Computed values

Q: What does GGA-PBEsol give for Zn3InScO6 in R3m?
A: The harmonic mean of the directional hole effective masses is 1.085 mₑ.

Q: What does DFT-LDA give for GeSi2O6 in C222 (uniaxially strained by +1% along [001], zero transverse strain) (remark: doubtful)?
A: The harmonic mean of the directional hole effective masses is 2.812 mₑ.

Q: What does r²SCAN give for tetragonal ZrOS?
A: The harmonic mean of the directional hole effective masses is 0.498 mₑ.

Task: estimate the GGA-PBEsol result for LaLuF6 in P2/m (remark: doubtful).
Answer: harmonic mean of the directional hole effective masses 2.075 mₑ